First-principles data

Task: estimate the r2SCAN result for V3Rh in Pm-3n (remark: doubtful: the average over energy may be far from the value at the Fermi level itself, and can even change the other way).
Answer: N(E) within ~0.2 eV of EF 0.654 states/eV per atom

Q: What does r2SCAN-L give for TiIrCoAl in F4̄3m, cubic (using the HfIrCoAl cell parameters)?
A: The N(E) within ~0.2 eV of EF is 0.329 states/eV per atom, the Fermi-surface average of vF is 3.920 10⁵ m/s, the spin polarization near EF is 98.97 % and the largest local magnetic moment (spin contribution) is 1.234 μ_B.

Q: What does vdW-DF-cx give for Zr₂CrMn₂Fe in C2/m, monoclinic (remark: doubtful)?
A: The N(E) within ~0.2 eV of EF is 0.864 states/eV per atom, the spin polarization near EF is 9.87 % and the largest local magnetic moment (spin contribution) is 1.919 μ_B.

Task: estimate the r2SCAN+SOC result for Mg4Au3Ga in P4/mmm.
Answer: N(E) within ~0.2 eV of EF 0.275 states/eV per atom

Q: What does LDA give for LaNiGa in C2/m, monoclinic?
A: The N(E) within ~0.2 eV of EF is 0.721 states/eV per atom.

Task: estimate the optB88-vdW result for FeNiP in P6̄2m, hexagonal.
Answer: N(E) within ~0.2 eV of EF 0.672 states/eV per atom, spin polarization near EF -65.74 % and largest local magnetic moment (spin contribution) 1.380 μ_B

Q: What does r2SCAN+SOC give for Cu₃BiTe₄ in I4/mmm, tetragonal?
A: The N(E) within ~0.2 eV of EF is 0.569 states/eV per atom.

Q: What does SCAN give for CoPtGe in F4̄3m, cubic?
A: The N(E) within ~0.2 eV of EF is 0.463 states/eV per atom and the Fermi-surface average of vF is 6.336 10⁵ m/s.

Q: What does AM05 give for V₂Ru₃Cu in P4/mmm, tetragonal?
A: The N(E) within ~0.2 eV of EF is 0.507 states/eV per atom.

Task: estimate the r2SCAN-L result for CuIn4 in Pm-3m (remark: doubtful).
Answer: N(E) within ~0.2 eV of EF 0.388 states/eV per atom

Q: What does HISS give for Y2Sc2Se3S in Pm?
A: The N(E) within ~0.2 eV of EF is 0.104 states/eV per atom.

Task: estimate the HSE06 result for Ca₂Co₃Au in R3̄m, rhombohedral (ε_biax = +2% in the (101̄0) plane, all other strains zero).
Answer: N(E) within ~0.2 eV of EF 0.269 states/eV per atom, spin polarization near EF -0.20 %, largest local magnetic moment (spin contribution) 1.930 μ_B, E(ε) − E(0) 6.665 meV atom⁻¹ and ⟨σ∥⟩ (tension positive) 2.548 GPa